Simulation summary

Crystal & Space group & Case & Theory & Remark & Result \\
\hline
orthorhombic NbO$_{5}$V & Pmn2$_{1}$ & - & LDA & doubtful: it includes the strain energy of another functional's geometry & formation enthalpy -2.8 eV per atom \\
triclinic ordered CuZn$_{0.5}$Cd$_{0.5}$GaS$_{3}$ & P1 & - & HSE06 & - & computed E$_{g}$ 1.6 eV \\
Fe6Pt2PdNi & P4mm & - & PET-OMat-S (machine-learned potential) & - & V/N 13 A^3/atom \\
trigonal HgS$_{2}$SeZn$_{2}$(11$\bar{2}$0) slab & P3m1 & film thickness 7.9 Å & HSE06 & - & electron affinity χ 4.0 eV \\
cubic AlGaOSc$_{6}$ & F$\bar{4}$3m & - & HSE06 & - & compression modulus 85 GPa \\
Ta3W & R-3m & - & HSE06 & - & density of states within about 0.4 eV of the Fermi energy 0.843 states/eV per atom \\
orthorhombic Se$_{4}$TaW & Pmma & freestanding sheet, thickness 1 layer & HISS & - & computed E$_{g}$ 0.0 eV \\
trigonal Hf$_{2}$Se$_{3}$TaTe$_{3}$ & P3m1 & neutral vacancy on the Hf sublattice (next to 6 Te), cell size N$_{atoms}$ = 36 & r2SCAN+D3(BJ) & - & density of states within about 0.4 eV of the Fermi energy 0.432 states/eV per atom \\